Simulation summary

Cs3Ag3Bi2 (P-6m2) by PET-OMAD-S (machine-learned potential) → ΔEf 0.21 eV atom⁻¹
Ge2SiN4 (Cc) by AM05 → theoretical smallest direct gap 2.830 eV